Compound & System & Functional & Remark & Result \\
\hline
amorphous In-Ga-Zn oxide (In:Ga:Zn = 3:1:1) & O atom (bonded to 2 In, 1 Ga and 1 Zn; 3.76 Å from the defect) at an O vacancy holding one H (charge +1; as H on metal; the missing O was bonded to 2 In, 1 Ga and 1 Zn; nearest metals Ga at 1.9 Å, In at 2.4 Å, In at 2.5 Å, Zn at 2.6 Å and In at 3.4 Å) & r²SCAN & not checked against measurements; a learned potential made the glass; without the cell's charged background, about 0.2 eV higher per unit of positive charge; with the core hole its sign may differ & ΔEB(O 1s, initial state) with respect to the pristine-film O average 0.24 eV; O 1s binding energy shift in the initial-state approximation, relative to the same atom without the defect 0.02 eV \\
Fe substituting for Mo in free-standing monolayer 2H-MoSe2 & - & HSE & such sites, shapes and spins missed their lab check & shortest Fe–Se interatomic distance at charge -2 2.44 Å; Bader charge on Fe (q = -2) 0.98 e \\